DFT results

r²SCAN gives hexagonal 4H-SiC with B at a doping level of 10^20 cm⁻³ (growth conditions: 2175 °C, anion share 0.7) a log10 of the holes per cm³ of 19.27, a log10 of the compensating charge per cm³ of 17.07 and a supersaturation of 0.172 eV.